Calculated properties

r2SCAN on r2SCAN+rVV10 geometries run on hydroxylated MgO(111), with 13.1 bridging OH per nm², surface O atom (bonded to H and 3 Mg, and to Zr of the adsorbate; donating an H bond to Cl; 0.2 Å above the adsorbate-free surface's top heavy atom; one of 3 alike) beside intact adsorbed ZrCl4, coverage 1.09 per nm² finished: O Bader charge (ground state) = -1.44 e, Bader charge on core-ionised O, counting the hole's positive charge = -1.11 e, CLS_max − CLS_min for O 1s over like atoms (initial state) = 0.06 eV
HSE06 run on interstitial O2 molecule in a-InZnO with In:Zn = 1:2, at a site beside a void where it rests at charge 0 as a triplet O2 molecule, with O bonded to Zn at 2.25 Å, Zn at 2.41 Å, and O bonded to no metal, Fermi level at the conduction band minimum, against O2 gas (remark: a learned potential made the glass; not checked against measurements, and a related check on crystals missed; without dispersion; one site in one model) finished: defect formation energy E^f[X^q] for q = -2 = 0.39 eV
DD-PBE0 on HSE06 geometries run on monoclinic ZrO2, Tc substituting for Zr, charge -1, spin 1, about C1 symmetry, nucleus: Zr with 7 O at 2.06 to 2.28 Å, 3.34 Å from the atom with the most spin (remark: not checked against measurements) finished: C_Q(⁹¹Zr) = -27.7 MHz
r2SCAN run on near-interface oxygen vacancy in a-Hf0.5Zr0.5O2/a-SiO2, 5.6 Å into the amorphous Hf0.5Zr0.5O2 from interface 1, total charge +1, reaction: H in the O vacancy → the vacancy + H on a nearby anion (remark: one path at one site in one model; an end point may not be fully relaxed; may include a change elsewhere in the stack; a lower spin state wasn't relaxed; only H's modes are counted; not checked against measurements) finished: ZPE(TS) − ZPE(initial state), H isotope = -0.059 eV, ZPE correction to E_a,fwd with D in place of H = -0.042 eV, zero-point energy correction to the reverse barrier for hydrogen = -0.149 eV, zero-point energy correction to the reverse barrier for deuterium = -0.105 eV, ZPE correction to the reaction energy (H) = 0.090 eV, change in reaction energy due to zero-point energy, deuterated = 0.064 eV
r2SCAN molecular dynamics run on Sb2Te3, recoiling Te atom, tetradymite structure, bonded to 6 Sb, 140-atom cell at 0 K, at r2SCAN+rVV10's lattice, kicked along [0.09 0.91 -1 -0.23], 41° from pointing at a bonded neighbour, on a line that passes 0.9 Å from the Te atom 4.3 Å ahead, one trajectory after a recoil of 17.2 eV finished: distance between the recoiling atom and its original site 885.48 fs into the recoil = 3.94 Å, distance between the recoiling atom and its original site 1320.48 fs into the recoil = 3.83 Å
RPBE run on isolated manganese adatom on Ru(0001) at full hydrogen coverage of the fcc hollows, adsorption only, no surface reaction (remark: the same calculation in r2SCAN+rVV10 missed its lab check; rests on an intact structure that is metastable against reacting with the surface) finished: adsorption energy relative to the isolated gas-phase atom (positive = exothermic) = 2.04 eV
r2SCAN (VASP) run on BP (space group F-43m), C solute atom at an P lattice site, coherent TB on (111),, rotational twin, charge state -1 finished: Q_Bader(C), site nearest the fault plane = -1.9 e, minimum C–B separation for the site nearest the fault plane = 1.714 Å, C off-site displacement (site nearest the fault plane) = 0.01 Å, Q_Bader(C), far from the fault = -2.0 e, shortest nearest-neighbour distance d(C–B) at a site remote from the fault = 1.716 Å, off-site shift Δr(C) at a site remote from the fault = 0.00 Å
HSE06 run on an O vacancy with added F near the interface of nitrided SiO2 on the polar faces of 4H-SiC, 0.9 Å into the amorphous SiO2 from interface 1, the Si face, (0001), of 4H-SiC against nitrided SiO2 (remark: one site in one model) finished: total spin magnetisation in charge state -1 = 0.00 μ_B, minimum bond length at the F atom (F–Si bond), charge state -1 = 1.667 Å, IAO partial charge on F (charge state -1) = -0.60 e
G0W0@ωB97X-D3(BJ)//ωB97X-D3(BJ) run on gaseous Ni(MeCp)2, name: bis(methylcyclopentadienyl)nickel (remark: not checked against measurements) finished: binding energy of occupied level 19, counted from the highest, with levels of like energy grouped = 13.5 eV, binding energy of occupied level 20, counted from the highest, with levels of like energy grouped = 14.3 eV, binding energy of occupied level 21, counted from the highest, with levels of like energy grouped = 14.4 eV, binding energy of occupied level 22, counted from the highest, with levels of like energy grouped = 14.5 eV, binding energy of occupied level 23, counted from the highest, with levels of like energy grouped = 16.5 eV, binding energy of occupied level 24, counted from the highest, with levels of like energy grouped = 16.6 eV
LC-ωPBE run on Ge3≡Ge• dangling bond near the GeO2/Ge(110) interface, 0.9 Å into the Ge from interface 1, total charge 0, reaction: Ge• + H2 → Ge-H + H (remark: one path at one site in one model; the released atom ends up bonded, not free; may include a change elsewhere in the stack; not checked against measurements) finished: barrier for the forward reaction = 1.41 eV, reverse activation energy = 1.54 eV, energy change of the reaction (products minus reactants) = -0.12 eV
PBEsol + non-self-consistent spin-orbit coupling on rescaled r2SCAN geometries run on Mo3Si (space group Pm-3n), unsupported 1.41-nm-thick nanosheet with (100) faces, made, thickness: 11 atomic layers, termination: Mo/Si on each face, T = 300 K, J ∥ more conductive in-plane <100> axis (remark: not checked against measurements) finished: ballistic conductance normalised to width = 12.9 G₀/nm, ballistic conductance per unit area = 0.714 ×10¹⁵ S/m², ballistic conductance per unit area relative to bulk = 0.888, conductivity relative to bulk at the same constant relaxation time = 0.538
r2SCAN-D4//ωB97X-D3(BJ) run on the gas-phase dissociative ionization e⁻ + ZrCl3(SMe) → ZrCl3 + SMe⁺ (rearranged) + 2 e⁻ (remark: not checked against measurements) finished: minimum energy thermochemically required for the reaction at 0 K = 11.53 eV
optB86b-vdW on r2SCAN geometries run on RuSi (space group Pm-3m), Cu on Si's site (remark: not checked against measurements; may not be converged with the cell's size) finished: Cu impurity formation energy, referenced to bulk Cu and bulk Si = 0.71 eV
r2SCAN on HSE06 geometries run on β-Ga2O3, Fe substituting for Ga neighboring C substituting for O, charge +3, spin 2, on the Ga site with 6 O at a mean 2.00 Å and the O site with 3 Ga at a mean 1.87 Å, about Cs symmetry, nucleus: O with 3 Ga at 1.93 to 2.03 Å and 1 Fe at 1.97 Å, 1.97 Å from the atom with the most spin, mean of 2 alike (remark: in a test radical the isotropic part was over 25% off the all-electron value) finished: ¹⁷O A_iso = -10.4 MHz, anisotropic part b of the ¹⁷O hyperfine interaction (A∥ = a_iso + 2b) = -1.97 MHz
r2SCAN on r2SCAN+rVV10 geometries run on BSG oxide with a 4:15 B-to-Si atomic ratio (simulation cell Si30B8O72), one triplet O2 molecule, at one cell's bottleneck, in a ring of 6 Si, 2 B and 8 O atoms, centred 2.21 Å from the nearest atom of the undisturbed glass, closest contact O to O 2.47 Å (remark: not checked against measurements; the glass is a bond-switching model; the search can miss sites where the gas takes an electron or reacts) finished: energy barrier for permeation from the gas phase to the highest saddle point on the most favourable path through the glass = 0.73 eV, E_a for diffusion (highest transition state on the easiest route through the glass vs. the most stable site) = 0.84 eV
RPBE//rev-vdW-DF2 run on the reaction Al(EtCp)I* → Al(EtCp)* + I* on Al-terminated NiAl(100) (remark: an adsorbate's ring lies on the surface, and has nearly left its metal; close to its periodic image, so may depend on the cell's size) finished: barrier height from the adsorbed reactant to the transition state = 0.18 eV